Simulation summary

| crystal | case | method | remark | shortest distance from the molecule's P to the surface's N [Å] | shortest distance from the molecule's O to the surface's Ta [Å] | elongation of the molecule's most stretched P-O bond on adsorption [%] | net Bader charge of the adsorbed molecule [e] |
|---|---|---|---|---|---|---|---|
| bare cubic TaN(100), distorted | butylphosphonic acid adsorbed, cell footprint 1.54 nm² | r2SCAN+rVV10 | a structure isn't fully relaxed; the adsorbed molecule has all but reacted; the ideal slab's distortion is peculiar to this cell | 1.68 | 2.16 | 18 | -0.05 |